Simulation summary

At the PBEsol level, Ni7Al in I4/mmm (remark: without LO-TO splitting) shows a highest Γ-point phonon frequency of 344 1/cm.
At the PBEsol level, CrFeCoSi in F-43m shows a near-Fermi-level density of states (DOS, window half-width ≈ 0.2 eV) of 0.732 states/eV per atom, a Fermi-surface average of v_F of 1.489 10⁵ m/s, a spin polarisation of the electronic states near the Fermi level of 98.84 % and a largest local magnetic moment (spin contribution) of 1.547 μB.
At the HSEsol+SOC level, LiAgO2 in C2/c shows a theoretical VBM–CBM gap of 2.57 eV.
At the r²SCAN level, In4GaAs5 in Imm2 shows a mean atomic volume of 27.3 Å³/atom.
At the RPA@r²SCAN level, Ti2ZnN in R-3m shows an enthalpy of formation of -1.02 eV per atom.
According to r²SCAN, lutetium pyrosilicate in C2/m (at 12 GPa) has a longest O–neighbour distance in the first coordination sphere of 1.616 Å and a volumetric strain of -6.966 %.
At the HSE06 level, MgZrPd2 in I4/mmm shows a near-Fermi-level density of states (DOS, window half-width ≈ 0.4 eV) of 0.526 states/eV per atom.
At the r²SCAN+SOC level, SrAg3Ga2 in P6/mmm shows a mean atomic volume of 20.8 Å³/atom.